Calculated properties

We ran PET-OMAD-S (machine-learned potential) on delafossite AgAlO2 in R-3m, No. 166 (12 GPa) and found that its bulk modulus B is 221 GPa.
When Heusler MnPd2In (10 GPa) is calculated with DFT-HSE06, the lowest ω_opt(Γ) (< 0 if imaginary) is 132.8 cm⁻¹.
We ran DFT-r2SCAN on LiHF in C2/m and found that its lowest ω_opt(Γ) (< 0 if imaginary) is 178.9 cm⁻¹, its mean electronic dielectric constant ε∞ is 1.873 and its directionally averaged long-wavelength refractive index is 1.369.
When tetragonal Pd2AgGa in I4/mmm, No. 139 is calculated with DFT-PBEsol, the volume per atom is 14.8 Å^3/atom.
When rhombohedral ordered PbZn2S2.5Se0.5 in R3m, No. 160 is calculated with PET-MAD-S 1.6 (machine-learned potential) (remark: without LO-TO splitting), the highest optical phonon frequency at Γ is 324 cm⁻¹.
When rhombohedral NaLiTlSb in R3m, No. 160 is calculated with AM05 (remark: doubtful: it relaxed to a cell whose proportions differ from the given one's by over 8%), the formation enthalpy is -0.29 eV atom⁻¹.
We ran PET-OMAD-S (machine-learned potential) on cubic Zr2MoRh in Fm-3m, No. 225 and found that its formation enthalpy is -0.41 eV atom⁻¹.
When Mg2AsP7 in P1 is calculated with DFT-r2SCAN (remark: without LO-TO splitting), the highest optical phonon frequency at Γ is 481 cm⁻¹.